CdZnO2 [Pna21]
functional: HSE06 + spin-orbit coupling
intrinsic electron or hole concentration at 900 K: 3.2e+15 cm⁻³

CuTaF6 [R-3], free holes
functional: r²SCAN + spin-orbit coupling
remark: The undoped crystal's own electrons and holes change the coefficient by 10 μV/K or more up to 10¹⁹ per cm³ at 900 K, and the second set's often at heavier doping and lower temperature too. Those values hang on the gap, and on giving electrons and holes the same relaxation time. r2SCAN usually makes a gap too narrow. HSE06 gives these bands a gap of 2.69 eV; The holes are so heavy that they may hop rather than move in bands, which the calculation assumes
900 K Seebeck coefficient when doped to 1e+18 carriers per cubic centimeter: 314 uV/K
900 K Seebeck coefficient when doped to 1e+19 carriers per cubic centimeter: 611 uV/K
900 K Seebeck coefficient when doped to 1e+20 carriers per cubic centimeter: 503 uV/K
900 K Seebeck coefficient when doped to 1e+21 carriers per cubic centimeter: 304 uV/K